Calculated properties

[r2SCAN ΔSCF on HSE06 geometries] Si(001) with an overlayer of SiO₂, O atom (bonded to 2 Si at 1.59 to 1.63 Å with an angle of 143°; 3.9 Å from the defect's centre; 0.2 Å into the Si from the interface) at C on Si's site with added H (charge -1; 3.8 Å into the Si from the interface) in a stack (remark: atoms' shifts narrowly missed their lab check; one small model of the interface): core-level O 1s binding-energy shift (relative to the same atom without the defect) = -0.64 eV
[PBEsol ΔSCF on HSE06 geometries] SiO2 on 4H-SiC(1-100), O atom (bonded to 1 C at 1.45 Å and 1 Si at 1.63 Å with an angle of 118°; 2.6 Å from the defect's centre; 1.0 Å into the amorphous SiO2 from the interface) at a Si dangling bond (backed by three C) (charge -1; 0.2 Å into the 4H-SiC from the interface) in a stack (remark: atoms' shifts narrowly missed their lab check; one small model of the interface): core-level O 1s binding-energy shift (relative to the mean line inside the amorphous SiO2 without the defect) = -1.56 eV, initial-state part of the O 1s shift (relative to the mean line inside the amorphous SiO2 without the defect) = -0.46 eV, final-state (screening) part of the O 1s shift (relative to the mean line inside the amorphous SiO2 without the defect) = -1.10 eV
[HSE06 ΔSCF on r2SCAN geometries] amorphous In-Zn oxide (In:Zn = 1:1), O atom (neighbours Zn at 1.85 Å (which has 3 O), Zn at 2.01 Å (4 O), Zn at 2.07 Å (4 O), In at 2.09 Å (5 O); 3.67 Å from the defect) at an O vacancy (charge +2; the missing O was bonded to 1 In and 2 Zn; nearest metals Zn at 2.0 Å, In at 2.1 Å, Zn at 2.4 Å, Zn at 3.4 Å and Zn at 3.4 Å) (remark: not checked against measurements; a learned potential made the glass; includes a lasting rearrangement of the glass; without the cell's charged background, about 0.2 eV higher per unit of positive charge): core-level O 1s binding-energy shift (relative to its element's mean in the defect-free film) = 0.66 eV
[r2SCAN ΔSCF] amorphous multicomponent oxide with In, Ga and Zn cations in a mole ratio of 3:2:1, O atom (neighbours Ga at 1.87 Å (which has 4 O), In at 2.08 Å (5 O), Zn at 2.08 Å (5 O), In at 2.20 Å (6 O)), non-defective cell, melt-quench realization 8 (remark: not checked against measurements; a learned potential made the glass): core-level O 1s binding-energy shift (relative to its element's mean in the defect-free film) = 0.58 eV
[HSE06 ΔSCF on r2SCAN geometries] amorphous multicomponent oxide with In, Ga and Zn cations in a mole ratio of 5:1:6, O atom (of a hydroxyl; neighbours In at 2.18 Å (which has 5 O), In at 2.22 Å (6 O), In at 2.55 Å (6 O); H at 0.971 Å; 0.97 Å from the defect) at interstitial H (charge +1; as a hydroxyl; nearest metals In at 2.6 Å, In at 2.7 Å, In at 2.7 Å, Zn at 2.9 Å and Ga at 2.9 Å) (remark: a learned potential made the glass; includes a lasting rearrangement of the glass; without the cell's charged background, about 0.2 eV higher per unit of positive charge): core-level O 1s binding-energy shift (relative to its element's mean in the defect-free film) = 1.81 eV
[HSE06 ΔSCF on r2SCAN geometries] cubic Y₂O₃, Bi substitutional on Y (Bi_Y), charge 0, on the Y site with 6 O at 2.28 Å, atom: O with 3 Y at 2.24 to 2.34 Å and 1 Bi at 2.37 Å, 2.4 Å from the defect (remark: such values missed their lab check): core-level O 1s binding-energy shift (relative to the perfect crystal) = -0.06 eV
[LAK ΔSCF on r2SCAN geometries] amorphous Ga₂O₃ (a-Ga₂O₃), O atom (neighbours Ga at 1.83 Å (which has 4 O), Ga at 1.89 Å (4 O), Ga at 1.98 Å (5 O); 2.41 Å from the defect) at interstitial H (charge -1; as H on metal; nearest metals Ga at 1.6 Å, Ga at 1.8 Å, Ga at 3.3 Å, Ga at 3.3 Å and Ga at 3.4 Å) (remark: not checked against measurements; a learned potential made the glass; usually not the lowest form at this charge; without the cell's charged background, about 0.2 eV higher per unit of positive charge): core-level O 1s binding-energy shift (relative to its element's mean in the defect-free film) = -0.36 eV
[PBEsol ΔSCF on r2SCAN geometries] hexagonal La₂O₃ (P-3m1, trigonal), Ge substitutional on La adjacent to a Ge substitutional on La (Ge_La–Ge_La), charge 0, atom: O with 2 Ge at 1.82 to 2.07 Å and 2 La at 2.63 Å, 1.8 Å from the defect (remark: such values missed their lab check): core-level O 1s binding-energy shift (relative to the same site in the perfect crystal) = 1.16 eV, core-level O 1s binding-energy shift (relative to the mean over O's sites in the perfect crystal) = 1.29 eV
[PBEsol ΔSCF on HSE06 geometries] amorphous InGaZn₄O₇ with an amorphous Al₂O₃ overlayer, O atom (bonded to 2 Al at 1.75 to 1.84 Å and 2 Zn at 2.01 to 2.12 Å; 0.1 Å into the amorphous Al2O3 from the interface) in a stack (remark: atoms' shifts narrowly missed their lab check; one small model of the interface): core-level O 1s binding-energy shift (relative to the mean line inside the amorphous Al2O3) = -0.10 eV, initial-state part of the O 1s shift (relative to the mean line inside the amorphous Al2O3) = 0.34 eV, final-state (screening) part of the O 1s shift (relative to the mean line inside the amorphous Al2O3) = -0.44 eV
[HSE06 ΔSCF on r2SCAN geometries] amorphous multicomponent oxide with In, Ga and Zn cations in a mole ratio of 1:1:2, random atom, no defects introduced (remark: not checked against measurements; a learned potential made the glass): core-level O 1s binding-energy shift (relative to its element's mean in the defect-free film, mean over 64 sites) = -0.04 eV, core-level O 1s binding-energy shift (relative to its element's mean in the defect-free film, lowest of 64 sites) = -1.02 eV, core-level O 1s binding-energy shift (relative to its element's mean in the defect-free film, highest of 64 sites) = 1.54 eV, scatter (1σ) of the core-level O 1s binding-energy shift (over 64 sites) = 0.45 eV, core-level O 1s binding-energy shift (relative to its element's mean in the defect-free film, mean over the 5 sites where it's bonded to 2 Ga and 1 Zn) = 0.35 eV
[LAK ΔSCF on r2SCAN geometries] amorphous InZnO_x (In/Zn = 1/5), O atom (neighbours Zn at 1.91 Å (which has 4 O), In at 2.08 Å (6 O), In at 2.13 Å (6 O)), non-defective cell, melt-quench realization 5 (remark: not checked against measurements; a learned potential made the glass): core-level O 1s binding-energy shift (relative to its element's mean in the defect-free film) = -0.48 eV
[HSE06 ΔSCF on r2SCAN geometries] reduced-density amorphous InGaZnO₄ (ρ = 5.24 g cm⁻³), O atom (neighbours Ga at 1.85 Å (which has 4 O), In at 2.06 Å (4 O), In at 2.10 Å (4 O); 2.82 Å from the defect) at an O vacancy with one H 3.7 Å away (charge -1; as H on metal; the missing O was bonded to 1 In and 2 Zn; the metals nearest to the vacant site are In at 1.7 Å, Zn at 1.8 Å, Zn at 1.9 Å, Zn at 2.5 Å and Zn at 3.2 Å) (remark: not checked against measurements; a learned potential made the glass; metals trap two of the electrons, and in HSE06 such forms are almost never as stable as charge +1; without the cell's charged background, about 0.2 eV higher per unit of positive charge): core-level O 1s binding-energy shift (relative to its element's mean in the defect-free film) = 0.33 eV
[PBEsol ΔSCF on HSE06 geometries] amorphous InGaZnO₄ with an amorphous SiO₂ overlayer, O atom (bonded to 1 Si at 1.64 Å and 2 In at 2.13 to 2.34 Å; 2.8 Å from the defect's centre; 0.1 Å into the amorphous SiO2 from the interface) at an O vacancy with added NH (charge 0; 1.6 Å into the amorphous InGaZnO4 from the interface) in a stack (remark: atoms' shifts narrowly missed their lab check; one small model of the interface): core-level O 1s binding-energy shift (relative to the same atom without the defect) = -0.24 eV, initial-state part of the O 1s shift (relative to the same atom without the defect) = -0.22 eV, final-state (screening) part of the O 1s shift (relative to the same atom without the defect) = -0.02 eV
[HSE06 ΔSCF on r2SCAN geometries] amorphous InZnO_x (In/Zn = 1/2), O atom (neighbours Zn at 1.97 Å (which has 4 O), Zn at 1.99 Å (4 O), Zn at 2.09 Å (4 O), In at 2.16 Å (5 O)), non-defective cell, melt-quench realization 4 (remark: not checked against measurements; a learned potential made the glass): core-level O 1s binding-energy shift (relative to its element's mean in the defect-free film) = 0.15 eV
[r2SCAN ΔSCF on HSE06 geometries] SiO₂/GaN(1-100) stack, O atom (bonded to 2 Si at 1.63 to 1.64 Å with an angle of 140°; 4.7 Å from the defect's centre; 5.3 Å into the amorphous SiO2 from the interface) at an O vacancy (charge 0; 4.3 Å into the amorphous SiO2 from the interface) in a stack (remark: atoms' shifts narrowly missed their lab check; one small model of the interface): core-level O 1s binding-energy shift (relative to the mean line inside the amorphous SiO2 without the defect) = -0.12 eV
[LAK ΔSCF on r2SCAN geometries] amorphous GaZnO_x (Ga/Zn = 5/1), O atom (neighbours Ga at 1.84 Å (which has 4 O), Ga at 1.86 Å (4 O), Zn at 1.99 Å (4 O)), non-defective cell, melt-quench realization 4 (remark: not checked against measurements; a learned potential made the glass): core-level O 1s binding-energy shift (relative to its element's mean in the defect-free film) = 0.25 eV
[HSE06 ΔSCF on r2SCAN+rVV10 geometries] clean (100)-oriented MgO surface, O atom (in C5HF6O2; bonded to C, and to Mg of the surface; accepting an H bond from O; one of 2 alike) of reacted hexafluoroacetylacetone (enol) (split into C5HF6O2 (on Mg) and H (on O)), areal coverage of 0.71 per square nanometer (remark: not checked against measurements; other products may be lower; less sure, as electrons probably drifted into a level that the hole pulls down): core-level O 1s binding-energy shift (relative to O bonded to C in gaseous Hhfac) = -2.54 eV
[r2SCAN ΔSCF on r2SCAN+rVV10 geometries] bare Ge(100), with buckled dimers (p(2×2)), O atom (bonded to H and C; donating an H bond to O) of intact adsorbed hexafluoroacetylacetone (enol), coverage 0.78 per nm² (remark: not checked against measurements): core-level O 1s binding-energy shift (relative to O bonded to H and C in gaseous Hhfac) = -3.16 eV, initial-state part of the O 1s shift (relative to O bonded to H and C in gaseous Hhfac) = -1.41 eV, final-state (screening) part of the O 1s shift (relative to O bonded to H and C in gaseous Hhfac) = -1.75 eV
[r2SCAN ΔSCF] amorphous GaZnO_x (Ga/Zn = 1/1), O atom (neighbours Ga at 1.85 Å (which has 4 O), Ga at 1.91 Å (4 O), Zn at 2.11 Å (4 O); 1.55 Å from the defect) at an O vacancy (charge +2; the missing O was bonded to 2 Ga and 2 Zn; nearest metals Ga at 1.8 Å, Ga at 2.0 Å, Zn at 2.1 Å, Zn at 2.6 Å and Zn at 3.4 Å) (remark: not checked against measurements; a learned potential made the glass; without the cell's charged background, about 0.2 eV higher per unit of positive charge): core-level O 1s binding-energy shift (relative to its element's mean in the defect-free film) = 0.55 eV
[r2SCAN ΔSCF on HSE06 geometries] amorphous Al₂O₃ on the (-201) surface of β-Ga₂O₃, O atom (bonded to 1 H at 0.97 Å and 3 Al at 1.97 to 2.02 Å; bonded to the added H; 0.9 Å into the amorphous Al2O3 from the interface) at interstitial H (charge +1; 0.5 Å into the amorphous Al2O3 from the interface) in a stack (remark: atoms' shifts narrowly missed their lab check; one small model of the interface; the glass has partly ordered): core-level O 1s binding-energy shift (relative to the same atom without the defect) = 2.93 eV
[LAK ΔSCF on r2SCAN geometries] amorphous multicomponent oxide with In, Ga and Zn cations in a mole ratio of 1:4:1, O atom (neighbours Ga at 1.84 Å (which has 4 O), Ga at 1.89 Å (4 O), Zn at 1.96 Å (4 O)), non-defective cell, melt-quench realization 7 (remark: not checked against measurements; a learned potential made the glass): core-level O 1s binding-energy shift (relative to its element's mean in the defect-free film) = 0.16 eV
[PBEsol ΔSCF on r2SCAN+rVV10 geometries] hydroxylated bixbyite In2O3(111), with 3.4 bridging OH per nm², O atom (in CHO2; bonded to C, and to In of the surface; one of 2 alike) of the adsorbed product of the step OH* + HCOOH → O2CH* + H2O, coverage 0.56 per nm² (remark: not checked against measurements; the product may have lower forms): core-level O 1s binding-energy shift (relative to O bonded to C in gaseous HCOOH) = -2.54 eV
[r2SCAN ΔSCF] amorphous Al2O3 between Mo(110) electrodes with 6.2 more O per nm², O atom (bonded to 4 Al at 1.79 to 2.27 Å; 3.5 Å from the defect's centre; 3.5 Å into the amorphous Al2O3 from the electrode's outer plane) at N on O's site (1.0 Å outside the electrode's outer plane) in a stack (remark: atoms' shifts narrowly missed their lab check; one small model of the interface; the stack has a lower, rebuilt form; includes a wider rearrangement of the stack; atoms move off their sites; the shift's zero is unsure by a few tenths of an eV): core-level O 1s binding-energy shift (relative to the mean line 3 to 5.5 Å from the metal in the amorphous Al2O3 without the defect) = 0.06 eV
[HSE06 ΔSCF] amorphous Al2O3 on amorphous SiO2, O atom (bonded to 1 H at 0.96 Å and 1 Si at 1.61 Å with an angle of 117°; bonded to the added H; 1.8 Å into the amorphous SiO2 from the interface) at interstitial H (charge +1; 2.3 Å into the amorphous SiO2 from the interface) in a stack (remark: atoms' shifts narrowly missed their lab check; one small model of the interface; includes a wider rearrangement of the stack): core-level O 1s binding-energy shift (relative to the same atom without the defect) = 0.74 eV